First-principles data

Formula; Symmetry; Theory; Formation energy [eV per atom]
orthorhombic ordered LaPdAl0.5In0.5Ga2; Pmm2; r2SCAN+rVV10+SOC; -0.78
Ni3Au4; I4/mmm; PET-OMat-S (machine-learned potential); 0.05